DFT results

When monoclinic Ca2O8V3 (#12) is calculated with r²SCAN+U, the V/N is 12 Å³ per atom.

We ran HSE06 on α-O7Si2Y2 and found that its calculated bandgap is 6.5 eV.

We ran r2SCAN on tetragonal F4LiMo (#109) and found that its V/N is 12 Å³ per atom.

When cubic Re7Si6U4 (#229) is calculated with PBE, the crystallographic density Dx is 14.35 g/cm³, the E_coh is 6.78 eV per atom and the DOS at the Fermi level is 1.05 per eV per atom.